Crystal	Symmetry	Case	Theory	Formation energy [eV atom⁻¹]	measured
Y4ZrN5	I4/mmm, No. 139	-	DFT (r2SCAN)	-1.95	-
Cu16Hg7RhSi8Te24S8	Cm, No. 8	-	r2SCAN+rVV10	-0.19	-
Fe3Ni12Rh	P4/mmm	-	DFT (r2SCAN)	-0.09	-
Bi15Zr16SbO56	R-3m	-	DFT (r2SCAN)	-2.55	-
Sb2S	P-3m1	-	optB86b-vdW	-0.13	-
Hf4TaN4	I4/m	-	DFT (r2SCAN)	-1.66	-
Ra5V3O12F	P6_3/m, No. 176	-	r2SCAN+rVV10	-3.19	-
Pb3Fe2Te2O12	Cc	-	hybrid DFT (HSE06)	-1.26	-
Zn15RhO16	Cm, No. 8	-	r2SCANh	-1.55	-
CaNi7O12	Im-3, No. 204	-	DFT (r2SCAN)	-1.25	-
Ca8CdZnFe6Si16O48	C2, No. 5	-	r2SCAN+U	-2.93	-
MnSn8Ge15O48	P1, No. 1	-	DFT (r2SCAN)	-1.74	-
TlF3	Pnma, No. 62	-	r2SCAN+rVV10	-2.06	formation enthalpy = -573.2 kJ/mol, or -1.485 eV/atom (298 K)
Pr12Ni6Ge	Im-3	-	DFT (r2SCAN)	-0.25	-
Hg7Cd8OsTe8S8	P1, No. 1	-	r2SCAN+rVV10	-0.31	-
Sr3CuAg2	Cmcm, No. 63	-	r2SCAN+rVV10	-0.17	-
cubic BaFeO3	-	-	DFT (r2SCAN)	-2.20	-
SrNiSn2	Cmcm, No. 63	-	DFT (r2SCAN)	-0.52	-
ReCu72Si23	P-6m2, No. 187	spin-restricted	DFT (r2SCAN)	-0.02	-
Ca2SnO4	Pbam, No. 55	-	DFT (r2SCAN)	-2.73	-
Ti3AlC	Pm-3m, No. 221	-	DFT (r2SCAN)	-0.67	-
pyrochlore Y2Ti2O7	-	spin-restricted	r2SCAN+rVV10	-3.71	Y2Ti2O7 (Fd-3m): formation enthalpy = -3874 kJ/mol (298 K)
Sc6IrO12	R-3, No. 148	-	r2SCAN+rVV10	-3.26	-
Hf2Ni3Al5	Fm-3m, No. 225	-	DFT (r2SCAN)	-0.48	-